{"compound": "diamond cubic elemental silicon", "system": "interstitial O, with the pure elements as reservoirs", "method": "r2SCAN with HSE06 band edges", "remark": "a lower state may be missing; not checked against measurements", "formation energy with Fermi level in mid gap [eV]": -2.64, "most stable charge with Fermi level in mid gap [e]": 0.00}